Formula, Space group, Theory, Volume [Å³ per atom]
BaTe4, P21/c, DFT-r2SCAN, 37.1